First-principles data

At the PBEsol level, a Mn6Rh5Pd(010) slab (Cmmm) (film 19.1 angstroms in thickness) shows an E_vac − E_F of 4.60 eV.
According to LDA, a thin (101)-oriented layer of FeAu4 (approximately 8 Å thick, {551} in cubic notation, with copper replacing the outermost gold) has an E_vac − E_F of 5.05 eV.
According to PBEsol, an AuRhO2(10-10) slab (P6_3/mmc) (film 13.3 angstroms in thickness) (remark: doubtful) has an E_vac − E_F of 4.95 eV.
At the r2SCAN+SOC level, a Nb2RhAu2(110) slab (Immm) (film 9.3 angstroms in thickness) shows an E_vac − E_F of 4.84 eV.
According to HSE06, a Ta3MoSi2(110) slab (Fmm2) (film 6.5 angstroms in thickness) has an E_vac − E_F of 4.13 eV.
At the LDA level, a FeCo3Ni8(10-10) slab (P-31m) (film 11.0 angstroms in thickness) shows an E_vac − E_F of 4.34 eV.
At the v2-sregTM level, a Cr3CN(110) slab (Cmcm) (film 7.9 angstroms in thickness) shows an E_vac − E_F of 4.23 eV.
At the LDA level, a thin (110)-oriented layer of Sc2RuIr (t ≈ 9 Å, outermost Ir atoms replaced with Pt) shows an E_vac − E_F of 4.42 eV.
According to HSE06, a Ti2NbGe2(100) slab (P4/mbm) (film 13.6 angstroms in thickness) has an E_vac − E_F of 4.12 eV.
At the LDA level, a Ti5Te4(101) slab (I4/m) (film 6.9 angstroms in thickness) shows an E_vac − E_F of 3.84 eV.
According to r2SCAN, a (0001) film of MgAg3In3 (about 11 Å thick (on the ordered crystal's own axes), with Zn for the outermost In) has an E_vac − E_F of 4.16 eV.
According to r2SCAN, a ThSb(110) slab (Pm-3m) (film 8.1 angstroms in thickness) has an E_vac − E_F of 3.53 eV.